Calculated properties

Compound, Symmetry, Functional, Remark, net magnetic moment μ [μ_B/atom]
GaN2TiV2, No. 156, r²SCAN, -, 0.0
Zr2CN, R-3m, GGA-PBEsol, -, 0.0
Ge8Pt7Sc16, No. 1, r²SCAN, -, 0.0
C5Zr6, No. 12, r²SCAN, -, 0.0
Cu4LuSc, No. 216, r²SCAN, -, 0.0
Ba3SbN, Cmcm, r²SCAN, -, 0.0
Ag7O12Zr4, No. 157, r²SCAN, -, 0.0
CN7Ti8, No. 225, r²SCAN, -, 0.0
In3N, No. 221, HSE, -, 0.0
yttrium oxytungstate, No. 19, r²SCAN, -, 0.0
ThAl4C4, I4, r²SCAN, -, 0.0
Li4MoO5, No. 2, r2SCAN+U, -, 0.0
MnSSi62, No. 160, r²SCAN, -, 0.0
C40 tantalum disilicide, No. 181, r²SCAN, -, 0.0
ZnScGaTiO6, P21/m, r²SCAN, -, 0.0
As2CsGe2Ru4Sr, No. 123, r²SCAN, -, 0.0
O17Ti9, No. 12, r²SCAN, the magnetic order is undecided, 0.1
KMgS2SeY, No. 160, r²SCAN, -, 0.0
MgZnAs2, Pca21, r2SCAN+rVV10, -, 0.0
RbTe4Y, No. 125, r2SCAN+rVV10, -, 0.0
Cu3KNi3O28P8Sc, No. 1, r2SCAN+U, -, 0.0
IS2SnY, No. 62, r2SCAN+rVV10, -, 0.0
ordered CoSb2.25As0.75, No. 148, r2SCAN+rVV10, -, 0.0
Pt3Te2, No. 155, r²SCAN, -, 0.0
AcHf2N3, No. 164, GGA-PBEsol, -, 0.0
Bi2Cd3O6, No. 2, r²SCAN, -, 0.0
Al12Co10Li7Sr, No. 129, r²SCAN, the magnetic order is undecided, 0.1
AgO6V2, No. 2, r2SCAN+U+rVV10, -, 0.0
Co7F16Na, No. 5, r2SCAN+U, -, 0.2
Ba2Bi2O5, Pbam, r2SCAN+U, -, 0.0
Au3Mg4Na3O12Sb2, No. 12, r²SCAN, -, 0.0
lead pyroarsenate, No. 12, r²SCAN, -, 0.0